DFT results

Calculations on the ordered Cd₀.₅Zn₀.₅Te(11-20) surface [R3m] (9.0 Å slab) with PBEsol+D3(BJ) yield a valence band maximum below the vacuum level of 5.3 eV.